Computed values

compound; symmetry; functional; net magnetic moment μ [Bohr magnetons per atom]
L10 TiGa; P4/mmm; r2SCAN; 0.00
RbCu2TaSe4 (rubidium copper tantalum selenide); Ama2; r2SCAN+rVV10; 0.00